Calculated properties

At the collision-limit rate theory on ωB97M-V//ωB97X-D3(BJ) level, the gas-phase conversion of Sc(NH2)2Cl to Sc(NH2)3 via protonolysis by NH3 with release of HCl (remark: this method missed its lab check on rates; no saddle was found, and the real rate may be far lower; the pair may be trapped as a complex) shows a common logarithm of an upper bound on the high-pressure-limit reaction probability per collision at 100 °C of -17.5, a common logarithm of an upper bound on the high-pressure-limit reaction probability per collision at 200 °C of -13.9, a common logarithm of an upper bound on the high-pressure-limit reaction probability per collision at 300 °C of -11.5 and a common logarithm of an upper bound on the high-pressure-limit reaction probability per collision at 400 °C of -9.8.

According to collision-limit rate theory on ωB97M-V//ωB97X-D3(BJ), the gas-phase protolysis Ni(tmeda)Cl2 + (CH3)2NNH2 → Ni(CH3N(CH3)NH)(tmeda)Cl + HCl (tmeda: tetramethylethylenediamine) (remark: this method missed its lab check on rates; no saddle was found, and the real rate may be far lower; a ground state's spin is unsure) has a common logarithm of an upper bound on the high-pressure-limit reaction probability per collision at 100 °C of -19.7, a common logarithm of an upper bound on the high-pressure-limit reaction probability per collision at 200 °C of -15.9, a common logarithm of an upper bound on the high-pressure-limit reaction probability per collision at 300 °C of -13.4 and a common logarithm of an upper bound on the high-pressure-limit reaction probability per collision at 400 °C of -11.7.